{"formula": "alpha-O2Te", "case": "ε_biax = +1% in the (001) plane", "xc": "LAK", "electron effective mass [m0]": 0.96}
{"formula": "monoclinic Ag2AuCsS2", "sg": "C2/c", "case": "in the unit cell of RbAg2AuS2", "xc": "PBEsol", "remark": "doubtful", "electron effective mass [m0]": 0.42}
{"formula": "Cu3BrI2", "sg": "Imm2", "xc": "MS-PBEl", "electron effective mass [m0]": 0.17}
{"formula": "trigonal AlAs2Ga2P", "sg": "P3m1", "xc": "PBEsol", "electron effective mass [m0]": 0.12}
{"formula": "monoclinic Cl2Ge2O2Zn", "sg": "C2/m", "xc": "rev-vdW-DF2", "electron effective mass [m0]": 0.59}
{"formula": "monoclinic F2H2Sn", "sg": "C2/c", "case": "2 GPa", "xc": "HSE06+D3", "remark": "doubtful: it relaxed to a cell whose proportions differ from the given one's by over 8%", "electron effective mass [m0]": 0.79}
{"formula": "C2H5F6N2Bi", "sg": "P21/c", "case": "on the lattice of C2H5F6N2Sb", "xc": "LDA", "electron effective mass [m0]": 1.83}
{"formula": "PbSrInSbO6", "sg": "F-43m", "xc": "HLE17", "electron effective mass [m0]": 0.26}
{"formula": "triclinic O6PdPtSe2", "sg": "P-1", "case": "[001] axis strained uniaxially by -2%", "xc": "LDA", "electron effective mass [m0]": 1.48}
{"formula": "monoclinic CuKMgO2", "sg": "P2/c", "xc": "r2SCAN", "electron effective mass [m0]": 0.91}
{"formula": "monoclinic C14H24Ge2", "sg": "C2/m", "xc": "rVV10", "remark": "doubtful", "electron effective mass [m0]": 2.22}
{"formula": "triclinic CdCs2O4Pb", "sg": "P1", "xc": "r2SCAN", "electron effective mass [m0]": 0.38}
{"formula": "GeC", "sg": "P3m1", "case": "at 2 GPa", "xc": "LDA", "electron effective mass [m0]": 0.48}
{"formula": "CdGeO3", "sg": "R-3c", "case": "on the lattice of ZnGeO3", "xc": "TM", "electron effective mass [m0]": 0.23}
{"formula": "monoclinic C2H6Hg", "sg": "P21/c", "case": "+2.25% [001]/[010] shear strain", "xc": "rVV10", "electron effective mass [m0]": 0.79}
{"formula": "tetragonal Li2RaSe4Ti", "sg": "I-42m", "xc": "r2SCAN", "electron effective mass [m0]": 2.42}
{"formula": "monoclinic HgSeTe4Zn4", "sg": "Cm", "case": "6 GPa", "xc": "PBEsol", "electron effective mass [m0]": 0.08}
{"formula": "ScBiS3", "sg": "P-1", "case": "P-1 order with 75% unlike pairs", "xc": "WC", "electron effective mass [m0]": 0.95}
{"formula": "InSc4N5", "sg": "I4/m", "case": "+1.5% biaxial strain in the (001) plane, other dimensions held", "xc": "PBEsol", "electron effective mass [m0]": 0.58}
{"formula": "tetragonal AsCa4ClS2", "sg": "I4/mmm", "xc": "PBEsol", "remark": "doubtful", "electron effective mass [m0]": 0.40}
{"formula": "NaCl-type OSr", "experiment": "electron mass = 0.77 m_e (polaron, Hall mobility)", "xc": "optB86b-vdW", "electron effective mass [m0]": 0.51}
{"formula": "Ca3Sc3Sn2TaO14", "sg": "P321", "xc": "TM", "electron effective mass [m0]": 0.52}
{"formula": "triclinic C28H12F4N4O2S2", "sg": "P-1", "case": "4 GPa", "xc": "r²SCAN+D3(BJ)", "remark": "doubtful: the cell isn't fully relaxed", "electron effective mass [m0]": 1.26}
{"formula": "monoclinic C8H20Cl4Se2Sn", "sg": "P21/c", "xc": "r²SCAN+D3(BJ)-ATM", "electron effective mass [m0]": 1.73}